| Crystal | Space group | System | Functional | Remark | Common logarithm of the vacancy content per matrix atom that puts half of the F in F–vacancy complexes at 100 °C | Common logarithm of the vacancy content per matrix atom that puts half of the F in F–vacancy complexes at 400 °C | Common logarithm of the vacancy content per matrix atom that puts half of the F in F–vacancy complexes at 800 °C |
|---|---|---|---|---|---|---|---|
| MoSi2 | I4/mmm | F trapped at a vacancy of Mo | DFT (r2SCAN) | not checked against measurements | -58.5 | -32.5 | -20.5 |